- CdCsN3O6 (space group R3, no. 146), S replacing N, 16.7% S: mBJ M_tot per cell 1 μ_B, largest local spin magnetic moment μ_spin 0.399 μ_B
- cesium lithium yttrium iodide Cs2LiYI6 (space group Fm-3m, no. 225), neutral Cs vacancy, 40-atom cell: r2SCAN+rVV10 (remark: doubtful) M_tot per cell 0.994 μ_B
- Ta2VPd9 intermetallic (space group P4/mmm, no. 123), neutral Ta vacancy, 24-atom cell: HSE (remark: not the ground state) M_tot per cell 3.583 μ_B, largest local spin magnetic moment μ_spin 1.915 μ_B
- Al6BAs7 (space group R3m), neutral As vacancy (site 4 of 7), 56-atom cell: r²SCAN (remark: doubtful) M_tot per cell 1 μ_B
- scheelite-type CaMoO4 (space group I41/a), Ru substituting for Mo, 1 in 4: PBEsol+SOC M_tot per cell 1.996 μ_B, largest local spin magnetic moment μ_spin 1.049 μ_B, magnitude of the largest atomic orbital magnetic moment 0.056 μ_B
- calcium silver rhodium hydride CaAgRhH6 (space group F-43m, no. 216), Mn replacing Rh, 1 in 4: r²SCAN M_tot per cell 2 μ_B
- 6H-zinc sulfide, Rh replacing Zn (site 2 of 3), 1 in 18: r²SCAN M_tot per cell 3 μ_B, largest local spin magnetic moment μ_spin 1.802 μ_B
- lithium iron aluminum oxide LiFeAl2O6 (space group C2/m, no. 12), Ru replacing Fe, 1 in 5: N12 (remark: not the ground state; doubtful: the moment doesn't fit the electron count, so bands are partly filled on this k-mesh) M_tot per cell 14.79 μ_B, largest local spin magnetic moment μ_spin 2.243 μ_B
- vanadium molybdenum fluoride VMoF6 (space group R-3, no. 148), neutral Mo vacancy, 32-atom cell: GGA-PBEsol M_tot per cell 14 μ_B, largest local spin magnetic moment μ_spin 1.803 μ_B
- Cs2ZnPo2 (space group C2/c), Al substituting for Zn, 1 in 6: HISS (remark: doubtful) M_tot per cell 0.500 μ_B, largest local spin magnetic moment μ_spin 0.140 μ_B
- Al6C3N2 (space group R-3m, no. 166), Bi replacing Al (next to 3 C), 1 in 18: PBE0 (remark: doubtful: the k-mesh, or the interpolation on it, may be too coarse) M_tot per cell 0.000 μ_B
- PtNiCu2 intermetallic (space group I4/mmm, no. 139), neutral Cu vacancy, 32-atom cell: HSE (remark: doubtful) M_tot per cell 7.758 μ_B
- magnesium cadmium mercury sulfide Mg3Cd2HgS6 (space group Cm, no. 8), neutral Cd vacancy (site 2 of 2), 36-atom cell: GGA-PBEsol (remark: doubtful: the moment doesn't fit the electron count, so bands are partly filled on this k-mesh) M_tot per cell 1.731 μ_B, largest local spin magnetic moment μ_spin 0.237 μ_B
- In4NAs3 (space group P-4m2), neutral N interstitial, 32-atom cell: r2SCAN+rVV10 M_tot per cell 0.926 μ_B, largest local spin magnetic moment μ_spin 0.208 μ_B
- ordered Sn0.0625Si0.4375Ge0.5 (space group Pmm2, no. 25), neutral Si vacancy (site 1 of 5), 32-atom cell: rev-vdW-DF2 (remark: doubtful) M_tot per cell 0.220 μ_B, largest local spin magnetic moment μ_spin 0.039 μ_B
- sodium strontium lead chloride Na2SrPbCl6 (space group R3, no. 146), neutral antisite Na on the Sr sublattice, 40-atom cell: GGA-PBEsol M_tot per cell 0.999 μ_B, largest local spin magnetic moment μ_spin 0.074 μ_B
- Cd5ZnSTe5 (space group P3m1), Cu substituting for Cd (site 4 of 5), 1 in 15: r2SCAN+D3(BJ) (remark: doubtful: the moment doesn't fit the electron count, so bands are partly filled on this k-mesh) M_tot per cell 0.556 μ_B, largest local spin magnetic moment μ_spin 0.168 μ_B
- Cs2TlCl5 (space group I4mm), neutral Cs vacancy, 32-atom cell: r²SCAN M_tot per cell 1 μ_B, largest local spin magnetic moment μ_spin 0.062 μ_B
- Al4GaBN6 (space group P3, no. 143), C replacing N (site 1 of 4), 1 in 18: GGA-PBEsol M_tot per cell 1 μ_B, largest local spin magnetic moment μ_spin 0.304 μ_B
- Al3B2N5 (space group R3m), neutral Al vacancy (site 2 of 3), 40-atom cell: WC (remark: doubtful: the moment doesn't fit the electron count, so bands are partly filled on this k-mesh) M_tot per cell 1.875 μ_B, largest local spin magnetic moment μ_spin 0.446 μ_B
- Ag2CdGeS4 (space group Pmn21), Bi substituting for Ge, 1 in 4: GGA-PBEsol M_tot per cell 0.980 μ_B, largest local spin magnetic moment μ_spin 0.140 μ_B
- ordered MgS0.25Se0.75 (space group Pmn21, no. 31), P replacing S, 1 in 4: GGA-PBEsol M_tot per cell 1 μ_B, largest local spin magnetic moment μ_spin 0.410 μ_B
- barium nickelate (space group P63mc, no. 186), Mg replacing Ni, 1 in 6: r²SCAN M_tot per cell 2 μ_B, largest local spin magnetic moment μ_spin 0.173 μ_B
- wurtzite magnesium selenide, Sn replacing Se, 1 in 24: DFT-LDA M_tot per cell 1.998 μ_B, largest local spin magnetic moment μ_spin 0.567 μ_B